DFT results

When cubic TaMnCoAl (F-43m) (+0.75% axial strain in the [110] direction) is calculated with MACE-MPA-0 (machine-learned potential), the E_strain is 0.619 meV atom⁻¹ and the applied uniaxial stress (σ > 0 for tension) is 2.026 GPa. When tetragonal Cs2Rb2Cl3Br (P4mm) ((100)-plane biaxial strain: +1.6%) is calculated with PET-MAD-S 1.6 (machine-learned potential), the E_strain is 1.754 meV atom⁻¹ and the half-trace of the in-plane stress tensor (compression negative) is 0.478 GPa. We ran PBE on In3Al2As5 (Cm) (+1.5% biaxial strain in the (100) plane) and found that its E_strain is 4.033 meV atom⁻¹ and its half-trace of the in-plane stress tensor (compression negative) is 1.581 GPa. When orthorhombic Ti3VSi4 (Pmmm) (+1.2% axial strain in the [100] direction) is calculated with PBEsol (remark: doubtful), the E_strain is 0.994 meV atom⁻¹. We ran MACE-MPA-0 (machine-learned potential) on orthorhombic Mn2FePtNi4 (Pmm2) ((010)-plane biaxial strain: -3%) and found that its E_strain is 21.09 meV atom⁻¹ and its half-trace of the in-plane stress tensor (compression negative) is -9.823 GPa. We ran MACE-MPA-0 (machine-learned potential) on L21 Ni2MnSn (-2.25% equibiaxial strain in (111), other strain components zero) and found that its E_strain is 16.89 meV atom⁻¹ and its half-trace of the in-plane stress tensor (compression negative) is -9.191 GPa. When AuNiPdSn (P3m1) (+2.4% biaxial strain in the (11-20) plane, other dimensions held) is calculated with PET-MAD-S 1.6 (machine-learned potential), the E_strain is 15.37 meV atom⁻¹ and the half-trace of the in-plane stress tensor (compression negative) is 5.263 GPa. When spinel ZnNi2O4 ((111)-plane biaxial strain: +2.4%) is calculated with MACE-MPA-0 (machine-learned potential), the E_strain is 10.62 meV atom⁻¹ and the half-trace of the in-plane stress tensor (compression negative) is 6.902 GPa. We ran revPBE on wurtzite InAs (P63mc) (-4.5% biaxial strain in the (0001) plane, other dimensions held) and found that its E_strain is 50.64 meV atom⁻¹ and its half-trace of the in-plane stress tensor (compression negative) is -6.347 GPa. When SnGeTe2 (Pmn21) (+0.8% biaxial strain in the (010) plane) is calculated with rVV10, the E_strain is 0.874 meV atom⁻¹ and the half-trace of the in-plane stress tensor (compression negative) is 0.548 GPa. When tetragonal SrRu2As2 (I4/mmm) (-3% axial strain in the [100] direction) is calculated with SevenNet-0 (machine-learned potential), the E_strain is 4.459 meV atom⁻¹ and the applied uniaxial stress (σ > 0 for tension) is -2.191 GPa. We ran MACE-MPA-0 (machine-learned potential) on HfZr2CN2 (I4mm) (+2.4% biaxial strain in the (001) plane) and found that its E_strain is 23.09 meV atom⁻¹ and its half-trace of the in-plane stress tensor (compression negative) is 11.91 GPa.